harmonic transition-state theory on optB88-vdW//rev-vdW-DF2 run on Mo(NH₂)Br* + H* → Mo(NH₂)* + HBr* on the Mo/N-terminated β-Mo₂N(001) surface (remark: the same calculation in rev-vdW-DF2 missed its lab check on barriers; the saddle is only one stage's, and another may be higher; DFT didn't follow the whole path) finished: base-10 logarithm of the per-site reverse rate constant in s⁻¹ at 300 °C and unit coverages = 13.1
detailed balance with unit sticking on optB88-vdW//rev-vdW-DF2 run on SiH2F2 adsorbed on Si-terminated ZrSi2(021) (axes c < a < b) (remark: the same calculation in rev-vdW-DF2 missed its lab check on binding energies) finished: log10 of the desorption rate constant in s⁻¹ at 200 °C = 12.6, log10 of the desorption rate constant in s⁻¹ at 300 °C = 13.1, log10 of the desorption rate constant in s⁻¹ at 400 °C = 13.4
r2SCAN + defect scattering theory run on cubic NiSi₂ (nickel silicide) [Fm3̄m, No. 225], W at an interstitial site (remark: not checked against measurements; the real crystal may never be dilute in its defects) finished: specific residual resistivity (dilute limit) = 22.7 μΩ cm per at.%
transition-state theory on HSE06-D3(BJ)//r2SCAN+rVV10 run on amorphous SiO₂ film surface with an areal OH density of 4.1/nm², trichloro(cyclopentadienyl)hafnium adsorbed on a full inhibitor layer of (dimethylamino)trimethylsilane (bound by SiMe3(NMe2) + H* → SiC3H9* + C2H7N; 2.8 per nm²), lateral cell area 1.45 nm², under 10 Pa of gas (remark: not checked against measurements; one patch of a glass that a learned potential made; the slab has a lower form; with estimated vibrations) finished: log10 of the equilibrium fractional coverage of the molecular (non-dissociated) precursor state at 250 °C, ignoring its reactions = -8.4
ωB97X-D3(BJ) run on gaseous AsH2(iPr), name: isopropylarsine finished: ZPE correction = 3.008 eV
rev-vdW-DF2 run on NH on Ru(0001) with every fcc hollow filled by H, coverage 0.99 per nm², reacted: NH2 (with H from the surface, on Ru) (remark: not checked against measurements; other products may be lower) finished: reaction energy for chemisorption from the gas, with reaction at the surface (negative = exothermic) = -4.41 eV
PBE0-D3(BJ)//ωB97X-D3(BJ) run on the gas-phase dissociative electron attachment e⁻ + GeMeBr3 → GeBr3⁻ + CH3 (remark: not checked against measurements) finished: thermodynamic energy threshold E_thr at 0 K = -0.66 eV
r²SCAN run on amorphous In-Ga-Zn oxide (In:Ga:Zn = 2:1:1), O atom (bonded to 1 In, 1 Ga and 1 Zn at 1.89 to 2.12 Å), defect-free, quenched sample 3 (remark: such values missed their lab check; a learned potential made the glass) finished: ¹⁷O QCC (C_Q) = 6.54 MHz, electric field gradient asymmetry parameter = 0.20
transition-state theory on ωB97M-V//r2SCAN+rVV10 run on amorphous HfO₂ film surface with an areal OH density of 6.7/nm², reaction O-[C3H9Si]* + Hf(NMe2)4 → O-Hf(NMe2)3* + [C3H9Si]NMe2 (Hf(NMe2)4 = tetrakis(dimethylamido)hafnium) at a full inhibitor layer of chlorotrimethylsilane (bound by SiMe3Cl + H* → SiC3H9* + HCl; 2.5 per nm²), lateral cell area 1.19 nm², under 10 Pa of gas (remark: not checked against measurements; an unconfirmed saddle; one patch of a glass that a learned potential made; other bonds change too; with estimated vibrations) finished: log10 of the first-order rate constant for reaction of the adsorbed species, in s⁻¹, at 250 °C = -9.8
r2SCAN+rVV10 run on Si(001)-2×1 with adsorbed H on all spectator sites, band of the Ge-N stretch of NH2 bonded to Ge (mixed with the wag of NH2 bonded to Ge; the lower in wavenumber of 2 such; one mode per cell) at the reacting site after the step NH3(g) → NH2* + H* (at the two atoms of one dimer (bare Ge and bare Ge)), simulation cell of 2.4 nm² (remark: the product may have lower forms) finished: harmonic vibrational wavenumber ν̃ = 526 1/cm, harmonic vibrational frequency upon H-to-D isotopic substitution = 429 1/cm
r²SCAN run on amorphous-phase In₂O₃, O atom (bonded to 3 In; 2.65 Å from the defect) at interstitial H (charge +1; as a hydroxyl; nearest metals In at 2.7 Å, In at 2.7 Å, In at 2.7 Å, In at 2.8 Å and In at 2.9 Å) (remark: not checked against measurements; a learned potential made the glass; without the cell's charged background, about 0.2 eV higher per unit of positive charge; with the core hole its sign may differ) finished: initial-state O 1s binding energy relative to the average for oxygen in the defect-free film = -0.32 eV, defect-induced initial-state shift in the O 1s binding energy of the same atom = 0.08 eV
r2SCAN+rVV10 run on ferroelectric t-PbTiO₃(001) (P4mm) between (001)-oriented platinum plates with no voltage across them, 17 cation planes thick, ending in PbO, fcc Pt strained to fit the film, abrupt single-domain model, with Sr in place of all the outermost cations at its top interface, at the bottom electrode (remark: this method missed its lab check; carriers spilled into the film in r2SCAN+rVV10, so barriers and fields reflect a pinned band edge, not the interface; includes any change in the interface's bonding) finished: ΔφBn on switching P from pointing toward the electrode to pointing away from it = 0.25 eV, change in electron Schottky barrier height on polarization reversal, scaled to a thick film (P away from minus toward the electrode) = 0.32 eV, λ_eff = 0.015 angstrom
harmonic transition-state theory on rev-vdW-DF2 run on surface reaction SiI₃OC(CH₃)(CHC(CH₃)(O))(ads) → acac(ads) + SiI₃(ads) on CoSi₂(111) with Si termination, acac: acetylacetonate (remark: this method missed its lab check on barriers; only an estimate, as no saddle converged) finished: base-10 logarithm of the per-site reverse rate constant in s⁻¹ at 300 °C and unit coverages = 0.3, log₁₀ of the surface reaction probability per collision from the gas phase at 300 °C = -0.1
r²SCAN run on a-InGaZnO₄ cooled at a rate of 3 × 10¹² K/s, O atom (bonded to 1 In and 3 Zn; 3.76 Å from the defect) at interstitial H (charge -1; as a hydroxyl; nearest metals Ga at 2.4 Å, In at 2.5 Å, Zn at 2.6 Å, In at 2.6 Å and Ga at 3.5 Å) (remark: not checked against measurements; a learned potential made the glass; metals trap two of the electrons, and in HSE06 such forms are almost never as stable as charge +1; includes a lasting rearrangement of the glass; without the cell's charged background, about 0.2 eV higher per unit of positive charge; with the core hole its sign may differ) finished: initial-state O 1s binding energy relative to the average for oxygen in the defect-free film = -0.08 eV, defect-induced initial-state shift in the O 1s binding energy of the same atom = 0.22 eV
ωB97M-V/C-PCM//B3LYP-D4 run on the aqueous oxidation of the Si-Si bond of Si(SiH3)(OH)2-SiH3 (a cluster model of silicon) by H2O2 with F⁻, 3 further explicit waters, etchant at 1 mol/L, its parts already together, multistep oxidation (remark: this method missed its lab check; the change with temperature is unreliable) finished: log10 of the Eyring rate constant per bond (s⁻¹) at 80 °C and 1 M preassociated etchant = 4.1
HSE06 run on O vacancy in the vicinity of the a-InGa₃Zn₂O₈/a-HfO₂ interface, mixed Ga/Hf coordination (2 Ga, 1 Hf), 1.4 Å inside a-InGa₃Zn₂O₈ from interface 1 (remark: one site in one model; one charge is only metastable; includes a wider rearrangement of the stack; not converged with the cell's size; a lower structure may be missing; this method missed its lab check) finished: E(+2/+1) − EV, with EV of amorphous InGa₃Zn₂O₈ = 4.22 eV, (+2/+1) charge transition level below the CBM of amorphous InGa₃Zn₂O₈ = -1.36 eV, E(+2/+1) − EV, with EV of amorphous HfO₂ = 3.70 eV, (+2/+1) charge transition level below the CBM of amorphous HfO₂ = 1.85 eV
HSE06 run on zinc-blende BP [F-43m], Sb on P's site, with the pure elements as reservoirs (remark: not checked against measurements) finished: defect formation energy at mid-gap = 2.57 eV, defect charge state q (EF at midgap) = 0.00 e, E_form at the VBM (q = 0) = 2.57 eV
ωB97M-V without VV10//ωB97X-D3(BJ) run on gaseous HfCl(OH)3, name: chlorotrihydroxohafnium (remark: not checked against measurements) finished: orientationally averaged static electronic polarizability = 9.62 Å3
r²SCAN run on wurtzite AlN with Lu on 16.7% of the cation sites, (0001) film at -2% biaxial strain, one quasi-random Al40Lu8N48 cell, uniform polarization reversal through the layered hexagonal structure (remark: the same calculation in r2SCAN+rVV10 missed its lab check; real films switch at far lower fields) finished: forward-switching intrinsic Ec, from the steepest gradient of the energy–polarization path = 42.7 MV/cm, intrinsic coercive field for backward switching, from the steepest slope of the energy path = 42.4 MV/cm
ωB97M-V//ωB97X-D3(BJ) run on gaseous InMe(NEt2), name: (diethylamido)(methyl)indium finished: energy of the relaxed cation relative to the cation at the neutral geometry = -1.43 eV, negative-ion energy change on relaxing from the neutral's geometry = -0.45 eV
transition-state theory on r2SCAN+rVV10 run on otherwise clean Si(001)-2×1 with one Ge atom at the nearest like top-layer site not bonded to the site, reaction GeH3* → GeH2* + H* (decomposition of an adsorbed fragment; the group's H moves to a surface Si atom that is three or more bonds from its site, and its Ge atom bonds to a surface Ge atom that is two bonds from its site) at the two atoms of one dimer (Si-GeH3 and Si-H), surface supercell of 2.36 nm² (remark: this method missed its lab check on barriers; a bare dimer is flat rather than buckled in some state; a lower path may exist; a spin crossing wasn't calculated; a structure isn't fully relaxed) finished: log10 of the rate constant in s⁻¹ at 400 °C = 8.3, log10 of the rate constant in s⁻¹ at 600 °C = 9.3, log10 of the rate constant in s⁻¹ at 800 °C = 9.9, log10 of the rate constant in s⁻¹ at 1000 °C = 10.4
PBE0-D3(BJ) on r2SCAN+rVV10 geometries run on porous OSG (SiCOH) with CH3/Si = 2/3 (Si₂₇C₁₈O₄₅H₅₄ cell), reaction Si-CH3 + HCl → Si-Cl + CH4 of one molecule with one Si-CH3 bond, a single typical 1.83 Å bond between the attacked Si (bound to 3 O, 1 C) and the leaving C (bound to 3 H, 1 Si, angles to the bond 110°, 110°, 112°) (remark: the same calculation in r2SCAN+rVV10 missed its lab check on reaction energies; the glass is a bond-switching model) finished: overall reaction energy from the separated molecule and glass to the reacted glass and gaseous by-product (negative if exothermic) = -0.96 eV
ωB97M-V//PBE0-D3(BJ) run on gas-phase reaction MoCp(allyl)(CO)2 → MoCp(allyl)(CO) + CO (remark: this method missed its lab check; a ground state's spin is unsure) finished: ΔH_diss(298 K) of the bond = 185.9 kJ/mol, ΔG_rxn at 298 K and 1 bar = 138 kJ/mol, ΔG_rxn at 500 K and 1 bar = 104 kJ/mol, ΔG_rxn at 700 K and 1 bar = 70 kJ/mol
ωB97M-V/SMD//B3LYP-D4 run on aqueous Si(OH)3-CH2Si(OH)3, before any attack on the bond shown by the dash finished: bond order (Wiberg) of the Si–C linkage to the departing fragment = 0.76, IAO-derived charge of the silicon center = 1.86 e, IAO charge q(C) of the leaving atom = -1.21 e, HOMO energy = -10.774 eV, orbital energy of the possibly diffuse LUMO = 0.570 eV
LC-ωPBE-D3(BJ)/SMD//B3LYP-D4 run on reaction of the HF₂⁻ anion with SiH(GeH₃)₂–GeH₃ (model compound for SiGe) that cleaves the Si–Ge linkage in water, explicit solvation by 3 further H2O, 1 mol dm⁻³ etchant, by an associative mechanism (remark: this method missed its lab check; rough, as its top isn't a saddle; ωB97M-V's barriers for Ge and SiGe are far above those from measured etch rates) finished: Gibbs free energy of activation ΔG‡ at 25 °C for the greatest climb from the reactants or any previously reached minimum = 116.1 kJ/mol, common logarithm of the transition-state theory (TST) rate per bond per second in 1 molar etchant at 25 °C = -7.5
r2SCAN+rVV10 run on vitreous TiSi₂O₆, one H2 molecule, transition state for passage through the bottleneck of one cell (ring of 2 Ti, 4 Si and 6 O), centred 1.94 Å from the nearest atom of the undeformed glass, tightest contact H to O at 2.26 Å (remark: a learned potential made the glass) finished: QTAIM charge of the molecule = 0.00 e, bond length r of the molecule = 0.740 angstrom, greatest distance moved by any atom of the glass = 0.52 angstrom, deformation energy of the glass = 0.17 eV
PBE0-D3(BJ)//ωB97X-D3(BJ) run on the gas-phase dissociative electron attachment e⁻ + Si(O)MeF → SiMeF + O⁻ (remark: not checked against measurements) finished: thermodynamic energy threshold E_thr at 0 K = 4.74 eV
rev-vdW-DF2 on r2SCAN+rVV10 geometries run on low-k organosilicate glass (SiCOH) with a 1:1 CH3:Si ratio (Si₂₂C₂₂O₃₃H₆₆ supercell), one Ne atom (remark: not checked against measurements; the glass is a bond-switching model; in some cells the gas only turns or shifts at the saddle, or what the saddle joins is unconfirmed, or the barrier is only a lower bound for its path, or one of the path's saddles is unconfirmed, so the barrier may be too low) finished: activation energy for permeation, from the gas phase to the top of the easiest path through the glass (median of 5 cells) = 0.23 eV, overall diffusion barrier along the optimal minimum-energy path (MEP) through the glass, referenced to the lowest-energy site (5-cell median) = 0.33 eV
r²SCAN run on amorphous In-Ga-Zn oxide (In:Ga:Zn = 2:2:1), In atom (with a share of the trapped electrons; neighbours O at 2.21, 2.24, 2.30, 2.47 and 2.63 Å; nearest metal Zn at 2.73 Å; 3.31 Å from the defect) at interstitial H (charge -1; as a hydroxyl; nearest metals Ga at 2.3 Å, Ga at 2.8 Å, In at 2.9 Å, Zn at 2.9 Å and In at 3.3 Å) (remark: such values missed their lab check, which had only other elements; a learned potential made the glass; metals trap two of the electrons, and in HSE06 such forms are almost never as stable as charge +1; includes a lasting rearrangement of the glass) finished: ¹¹⁵In quadrupolar coupling constant C_Q = -316 MHz, electric field gradient asymmetry parameter = 0.29
rev-vdW-DF2 run on H transfer from adsorbed NH₂ to the Ni/Si-terminated NiSi(010) surface (unit cell with b < a < c) to give NH* and H* (remark: this method missed its lab check) finished: reaction barrier measured from the adsorbed reactant = 1.07 eV
scalar-relativistic r2SCAN run on an isolated pair of neutral Kr and Sr atoms, lowest electronic state found, head-on collision, by centre-of-mass energy (remark: not checked against measurements) finished: minimum internuclear distance at a collision energy of 1 eV = 2.606 angstrom, minimum internuclear distance at a collision energy of 3 eV = 2.254 angstrom, minimum internuclear distance at a collision energy of 10 eV = 1.888 angstrom, minimum internuclear distance at a collision energy of 30 eV = 1.552 angstrom, minimum internuclear distance at a collision energy of 100 eV = 1.188 angstrom, minimum internuclear distance at a collision energy of 300 eV = 0.889 angstrom
r2SCAN+rVV10 run on (100) surface of non-polar orthorhombic (Pbcn) ZrO2, with water at a chemical potential of -1.5 eV from a free molecule's energy at 0 K, lowest termination found (remark: not checked against measurements; the Pbcn crystal isn't quite a minimum) finished: water coverage = 6.9 H2O per nm²